Computed values

| Compound | Symmetry | System | Theory | Result |
|---|---|---|---|---|
| intermetallic Ba₃ScBi₃ | Cmce, No. 64 | Pb_{Bi} defect | the study of a defect (r2SCAN+rVV10, along one configuration coordinate) | defect electron-phonon coupling strength (Huang-Rhys S) 8.7; room-temperature spectral width of the acceptor emission 0.22 eV |
| lanthanum ruthenium iodide (La₄Ru₂I) | R-3m, No. 166 | - | r2SCAN+rVV10 | net spin moment 0.00 μB/atom |
| Rb₃LiNb₄(PO₄)₈ | P1, No. 1 | - | hybrid DFT (HSE06) | net spin moment 0.00 μB/atom |
| gallium iodate (Ga(IO₃)₃) | P6₃, No. 173 | - | DFT (r2SCAN) | formation energy per atom -0.65 eV/atom |
| lithium tantalum rhenium oxide (Li₁₈Ta₁₇ReO₃₆) | Cm, No. 8 | - | DFT (r2SCAN) | compression modulus 172 GPa |
| intermetallic Ca₁₂Pd₆ZnIn₄₈ | Cmmm, No. 65 | spin polarisation off | DFT (r2SCAN) | atomic volume 24.3 Å³ per atom |
| RhSnS | P21/c | - | r2SCAN+rVV10 | shear modulus 75 GPa; Young's modulus E 189 GPa |
| zinc indium tin oxide (ZnIn₂SnO₆) | R3, No. 146 | - | hybrid DFT (HSE06) | HSE06 conduction-band complexity factor 1; HSE06 conduction-band effective mass in the light-mass direction 0.22 m₀; me* (HSE06, heaviest direction) 0.23 m₀; assured electron Fermi-surface complexity factor Nv*K* at the HSE06 level 1; assured electron DOS mass mde calculated with the HSE06 hybrid functional 0.22 m₀; smallest vertical energy difference, up to 5 eV, between the electron band and the next band near the conduction band edge in HSE06 4.21 eV |
| CdZnS2 | P-4m2 | - | a fit to the RPA's screening (on r2SCAN's bands) | range-separation parameter of the model dielectric function 1.26 Å⁻¹ |
| niobium gallium germanide (NbGaGe) | Fdd2, No. 43 | (1 1 1) face | the study of adsorption in HSE06+D4 (starting from r2SCAN's structures) | adsorption energy ΔE_H calculated with HSE06+D4 -0.53 eV; adsorption energy ΔE_N calculated with HSE06+D4 -1.16 eV; hydrogen adsorption energy minus nitrogen adsorption energy using HSE06 with the D4 dispersion correction 0.63 eV |
| Ga12Al3BiP16 | I-43m | carriers: holes | hybrid DFT (HSE06) | HSE06 hole effective mass along the lightest direction 1.30 m₀; HSE06 hole effective mass along the heaviest direction 1.30 m₀; assured valence-band density of states effective mass at the HSE06 level 5.39 m₀; valence-band Nv*K* at the HSE06 level 8.4; assured hole Fermi surface complexity factor (HSE06) 8.4; HSE06 minimum direct VB1–VB2 splitting near the VBM 1.22 eV |
| intermetallic ThCu₃ | Cmcm, No. 63 | (0 1 0) face | the study of adsorption in HSE06+D4 (starting from r2SCAN's structures) | adsorption energy ΔE_H calculated with HSE06+D4 -0.89 eV |